First-principles data

Crystal & Space group & Method & Result \\
\hline
triclinic C$_{10}$H$_{14}$N$_3$O$_8$P & P-1 & r²SCAN+rVV10 & effective hole mass along a direction 4° from the a axis 15 m_e \\
monoclinic IrO(Se$_2$O$_5$)(SeO$_3$) & Cc & r²SCAN+rVV10 & Ir magnetic moment 0.31 μB \\
LaMnNiP2 & I-4m2 & r2SCAN & V$_{zz}$(P) -2.49 ×10²¹ V/m²; EFG asymmetry parameter η at the P site 0.40 \\
YMg3Au4 & P4/mmm & r2SCAN & product of resistivity and electron mean free path along the least favourable axis 10.8 ×10⁻¹⁶ Ω m² \\